Calculated properties

Task: estimate the DFT (PBEsol) result for a (100) slab of ordered Hf0.5Ti0.5O2 (I-4m2) (slab thickness = 9.7 Å).
Answer: mean distance to the nearest neighbour 1.921 Å, distance between the film's outermost nuclei 8.715 Å and shortest distance between two atoms 1.751 Å

Task: estimate the DFT (PBEsol) result for the (11-20) surface of Cu2InGaO4 (P-3m1) (6.3 Å film).
Answer: mean distance to the nearest neighbour 1.866 Å, distance between the film's outermost nuclei 5.067 Å and shortest distance between two atoms 1.822 Å